D022-Mn3Ga (I4/mmm) by r2SCAN (remark: not the ground state) -> bulk modulus 106 GPa